| Formula | Space group | Case | Theory | Result |
|---|---|---|---|---|
| defect chalcopyrite CdAl$_{2}$Te$_{4}$ | - | V$_{Cd}$ | r2SCAN+rVV10 with HSE06 band edges | (−/2−) defect level above the top of the valence band 1.06 eV; (−/2−) defect level below the bottom of the conduction band 1.51 eV |
| delafossite AgRhO2 | R-3m | (01-12) surface, ending in O over AgRh, from the bulk band edges | HSE06 | conduction band minimum below the vacuum level 3.61 eV |
| YZnAsO | P4/nmm, No. 129 | (1 0 1) surface, top layer As, then ZnO | r²SCAN | specific surface energy 0.96 J m-2 |
| CdIn$_{4}$P$_{4}$Se | R3m, No. 160 | Y$_{Cd}$ | HSE06 | (+/0) defect level above the top of the valence band 1.25 eV; (+/0) defect level below the bottom of the conduction band 0.00 eV |